First-principles data

K<sub>2</sub>CN<sub>2</sub> [C2/m, no. 12] by r²SCAN+D3(BJ) -> atomic volume 17.5 A^3/atom
LuMn<sub>6</sub>Sn<sub>6</sub> [P6/mmm, no. 191], Sb replacing Sn (Sb<sub>Sn</sub>) (site 2 of 3), 1 in 18 by r2SCAN -> lattice constant a 5.645 Å, unit cell dimension c 9.124 Å, mean distance between the dopant and its 6 nearest neighbours 2.819 Å, volumetric strain based on volume per atom -0.222 %
MnRe<sub>5</sub>Cd<sub>2</sub>Ge<sub>4</sub> [Cmmm, no. 65] by HSE06 (remark: not the ground state) -> longitudinal wave velocity of the polycrystalline aggregate 4.913 km/s, isotropic aggregate V<sub>S</sub> 2.702 km/s, elastic-constant Debye temperature T<sub>D</sub> 342.8 K
NiAl<sub>2</sub>O<sub>4</sub> [I4<sub>1</sub>/amd, no. 141], Si replacing O (Si<sub>O</sub>), 1 in 16 by PBEsol -> substitutional energy 5.28 eV
NiBiTe [Pmn2<sub>1</sub>, no. 31], Al replacing Ni (Al<sub>Ni</sub>), 1 in 8 by r²SCAN+rVV10 -> substitutional energy 0.30 eV
HfRuNiSi<sub>2</sub>(100) surface [I-4m2, no. 119], 5.7 Å film by HSE06 -> density of states within about 0.2 eV of the Fermi energy 0.540 states/eV per atom
Au<sub>3</sub>Ag<sub>12</sub>Cu [P4/mmm, no. 123], Ni replacing Au (Ni<sub>Au</sub>) (site 1 of 2), 1 in 6 by HSEsol -> density of states within about 0.4 eV of the Fermi energy 0.263 states/eV per atom
HfTiMnRh [P4mm], neutral Hf-on-Ti antisite, 32-atom cell by r2SCAN -> density of states within about 0.4 eV of the Fermi energy 0.330 states/eV per atom